First-principles data

harmonic transition-state theory on r²SCAN+rVV10//rev-vdW-DF2 gives the reaction cyclo[C(CH2CH3)CH(O)CHCHCHCH]* + O* → cyclo[C(CH2CH2)CH(O)CHCHCHCH]* + OH* on Ru(10-15) (remark: the same calculation in rev-vdW-DF2 missed its lab check on barriers) a log10 of the forward rate constant in s⁻¹ (200 °C, per site at unit coverages) of -4.4, a log10 of the forward rate constant in s⁻¹ (300 °C, per site at unit coverages) of -1.4, a log10 of the forward rate constant in s⁻¹ (400 °C, per site at unit coverages) of 0.6 and a log10 of the backward rate constant in s⁻¹ (300 °C, per site at unit coverages) of -1.3.